Q: What does r2SCAN give for Ag2CdGeS4 (space group Pmn2_1)?
A: The band edge's slope at 300 K (conduction edge at a fixed lattice) is -0.12 meV/K, the band edge's zero point shift (conduction edge at a fixed lattice) is -39 meV and the band edge's shift at 300 K (conduction edge at a fixed lattice) is -60 meV.

Q: What does r2SCAN give for wurtzite MgTe?
A: The band edge's slope at 300 K (valence edge at a fixed lattice) is 0.46 meV/K, the band edge's zero point shift (valence edge at a fixed lattice) is 67 meV and the band edge's shift at 300 K (valence edge at a fixed lattice) is 173 meV.

Task: estimate the r2SCAN result for Ag2O3 (space group Fdd2).
Answer: band edge's slope at 300 K (conduction edge at a fixed lattice) -0.12 meV/K, band edge's zero point shift (conduction edge at a fixed lattice) -32 meV and band edge's shift at 300 K (conduction edge at a fixed lattice) -55 meV

Task: estimate the r2SCAN result for ordered Hg0.25Cd0.75Se (space group P-43m).
Answer: band edge's slope at 300 K (valence edge at a fixed lattice) 0.11 meV/K, band edge's zero point shift (valence edge at a fixed lattice) 26 meV and band edge's shift at 300 K (valence edge at a fixed lattice) 47 meV

Task: estimate the r2SCAN result for GeTe (space group Pnma).
Answer: band edge's slope at 300 K (conduction edge at a fixed lattice) 0.03 meV/K, band edge's zero point shift (conduction edge at a fixed lattice) -12 meV and band edge's shift at 300 K (conduction edge at a fixed lattice) 2 meV

Q: What does r2SCAN give for ordered CdTe0.75Se0.25 (space group Pmm2)?
A: The band edge's slope at 300 K (valence edge at a fixed lattice) is 0.18 meV/K, the band edge's zero point shift (valence edge at a fixed lattice) is 24 meV and the band edge's shift at 300 K (valence edge at a fixed lattice) is 68 meV.

Q: What does r2SCAN give for half-Heusler YNiBi (space group F-43m)?
A: The band edge's slope at 300 K (conduction edge at a fixed lattice) is -0.10 meV/K, the band edge's zero point shift (conduction edge at a fixed lattice) is -12 meV and the band edge's shift at 300 K (conduction edge at a fixed lattice) is -34 meV.

Q: What does r2SCAN give for Zn2PN3 (space group Cmc21)?
A: The band edge's slope at 300 K (valence edge at a fixed lattice) is 0.16 meV/K, the band edge's zero point shift (valence edge at a fixed lattice) is 138 meV and the band edge's shift at 300 K (valence edge at a fixed lattice) is 164 meV.

Task: estimate the r2SCAN result for La3Cu3Sb4 (space group I-43d).
Answer: band edge's slope at 300 K (conduction edge at a fixed lattice) -0.09 meV/K, band edge's zero point shift (conduction edge at a fixed lattice) -9 meV and band edge's shift at 300 K (conduction edge at a fixed lattice) -30 meV

Task: estimate the r2SCAN result for ScAlO3 perovskite.
Answer: band edge's slope at 300 K (conduction edge at a fixed lattice) -0.31 meV/K, band edge's zero point shift (conduction edge at a fixed lattice) -372 meV and band edge's shift at 300 K (conduction edge at a fixed lattice) -415 meV

Task: estimate the r2SCAN result for BaYCuS3 (space group Cmcm).
Answer: band edge's slope at 300 K (valence edge at a fixed lattice) 0.17 meV/K, band edge's zero point shift (valence edge at a fixed lattice) 64 meV and band edge's shift at 300 K (valence edge at a fixed lattice) 94 meV

Task: estimate the r2SCAN result for high-pressure clinoenstatite (MgSiO3) (space group C2/c).
Answer: band edge's slope at 300 K (valence edge at a fixed lattice) 0.44 meV/K, band edge's zero point shift (valence edge at a fixed lattice) 484 meV and band edge's shift at 300 K (valence edge at a fixed lattice) 544 meV

Q: What does r2SCAN give for Zn2InPN4 (space group Pmn2_1)?
A: The band edge's slope at 300 K (conduction edge at a fixed lattice) is -0.15 meV/K, the band edge's zero point shift (conduction edge at a fixed lattice) is -89 meV and the band edge's shift at 300 K (conduction edge at a fixed lattice) is -113 meV.

Q: What does r2SCAN give for Ag2CdSiTeS3 (space group Cm)?
A: The band edge's slope at 300 K (valence edge at a fixed lattice) is 0.15 meV/K, the band edge's zero point shift (valence edge at a fixed lattice) is 40 meV and the band edge's shift at 300 K (valence edge at a fixed lattice) is 68 meV.

Q: What does r2SCAN give for ZnScRhO4 (space group Imma)?
A: The band edge's slope at 300 K (conduction edge at a fixed lattice) is -0.20 meV/K, the band edge's zero point shift (conduction edge at a fixed lattice) is -117 meV and the band edge's shift at 300 K (conduction edge at a fixed lattice) is -147 meV.

Task: estimate the r2SCAN result for CdZn3Te4 (space group P-43m).
Answer: band edge's slope at 300 K (conduction edge at a fixed lattice) -0.14 meV/K, band edge's zero point shift (conduction edge at a fixed lattice) -15 meV and band edge's shift at 300 K (conduction edge at a fixed lattice) -49 meV

Task: estimate the r2SCAN result for WMo3Se8 (space group P-6m2).
Answer: band edge's slope at 300 K (valence edge at a fixed lattice) 0.01 meV/K, band edge's zero point shift (valence edge at a fixed lattice) 4 meV and band edge's shift at 300 K (valence edge at a fixed lattice) 6 meV

Task: estimate the r2SCAN result for h-YInO3.
Answer: band edge's slope at 300 K (valence edge at a fixed lattice) 0.35 meV/K, band edge's zero point shift (valence edge at a fixed lattice) 248 meV and band edge's shift at 300 K (valence edge at a fixed lattice) 302 meV

Task: estimate the r2SCAN result for geikielite (MgTiO3) (space group R-3).
Answer: band edge's slope at 300 K (conduction edge at a fixed lattice) -0.29 meV/K, band edge's zero point shift (conduction edge at a fixed lattice) -427 meV and band edge's shift at 300 K (conduction edge at a fixed lattice) -466 meV

Task: estimate the r2SCAN result for zinc-blende CdS (space group F-43m).
Answer: band edge's slope at 300 K (valence edge at a fixed lattice) 0.23 meV/K, band edge's zero point shift (valence edge at a fixed lattice) 51 meV and band edge's shift at 300 K (valence edge at a fixed lattice) 102 meV

Q: What does r2SCAN give for monoclinic Ga2S3 (space group Cc)?
A: The band edge's slope at 300 K (valence edge at a fixed lattice) is 0.49 meV/K, the band edge's zero point shift (valence edge at a fixed lattice) is 97 meV and the band edge's shift at 300 K (valence edge at a fixed lattice) is 203 meV.

Task: estimate the r2SCAN result for ordered Cd0.75Zn0.25S (space group P-43m).
Answer: band edge's slope at 300 K (conduction edge at a fixed lattice) -0.18 meV/K, band edge's zero point shift (conduction edge at a fixed lattice) -38 meV and band edge's shift at 300 K (conduction edge at a fixed lattice) -77 meV

Q: What does r2SCAN give for La3CuSnSe7 (space group P6_3)?
A: The band edge's slope at 300 K (conduction edge at a fixed lattice) is -0.46 meV/K, the band edge's zero point shift (conduction edge at a fixed lattice) is -67 meV and the band edge's shift at 300 K (conduction edge at a fixed lattice) is -165 meV.

Task: estimate the r2SCAN result for AgCuCdSiSe4 (space group I-4).
Answer: band edge's slope at 300 K (conduction edge at a fixed lattice) -0.04 meV/K, band edge's zero point shift (conduction edge at a fixed lattice) -18 meV and band edge's shift at 300 K (conduction edge at a fixed lattice) -23 meV

Q: What does r2SCAN give for 2H-SiC (space group P63mc)?
A: The band edge's slope at 300 K (valence edge at a fixed lattice) is 0.11 meV/K, the band edge's zero point shift (valence edge at a fixed lattice) is 104 meV and the band edge's shift at 300 K (valence edge at a fixed lattice) is 120 meV.

Q: What does r2SCAN give for ordered In0.875Al0.125P (space group F-43m)?
A: The band edge's slope at 300 K (valence edge at a fixed lattice) is 0.13 meV/K, the band edge's zero point shift (valence edge at a fixed lattice) is 28 meV and the band edge's shift at 300 K (valence edge at a fixed lattice) is 55 meV.

Q: What does r2SCAN give for 6H-ZnS?
A: The band edge's slope at 300 K (conduction edge at a fixed lattice) is -0.25 meV/K, the band edge's zero point shift (conduction edge at a fixed lattice) is -52 meV and the band edge's shift at 300 K (conduction edge at a fixed lattice) is -104 meV.

Q: What does r2SCAN give for wurtzite AlN (space group P63mc)?
A: The band edge's slope at 300 K (conduction edge at a fixed lattice) is -0.24 meV/K, the band edge's zero point shift (conduction edge at a fixed lattice) is -183 meV and the band edge's shift at 300 K (conduction edge at a fixed lattice) is -217 meV.

Task: estimate the r2SCAN result for BaCu2O2 (space group I41/amd).
Answer: band edge's slope at 300 K (conduction edge at a fixed lattice) 0.03 meV/K, band edge's zero point shift (conduction edge at a fixed lattice) -38 meV and band edge's shift at 300 K (conduction edge at a fixed lattice) -22 meV

Q: What does r2SCAN give for ε-InSe?
A: The band edge's slope at 300 K (conduction edge at a fixed lattice) is -0.27 meV/K, the band edge's zero point shift (conduction edge at a fixed lattice) is -25 meV and the band edge's shift at 300 K (conduction edge at a fixed lattice) is -91 meV.

Q: What does r2SCAN give for Sb2AsS2 (space group C2/m)?
A: The band edge's slope at 300 K (valence edge at a fixed lattice) is 0.05 meV/K, the band edge's zero point shift (valence edge at a fixed lattice) is 17 meV and the band edge's shift at 300 K (valence edge at a fixed lattice) is 26 meV.

Task: estimate the r2SCAN result for NaBa3NbO6 (space group R-3c).
Answer: band edge's slope at 300 K (conduction edge at a fixed lattice) -0.21 meV/K, band edge's zero point shift (conduction edge at a fixed lattice) -202 meV and band edge's shift at 300 K (conduction edge at a fixed lattice) -230 meV